Computed values

Compound  Space group  System  Method  Remark  Volume change per Nb atom (from the pure host) [Å³]
Mo  Im-3m  ordered alloy with Nb on 1 of 16 Mo sites, neutral Mo15Nb cell of symmetry Pm-3m  r²SCAN  good to about 1 Å³  2.2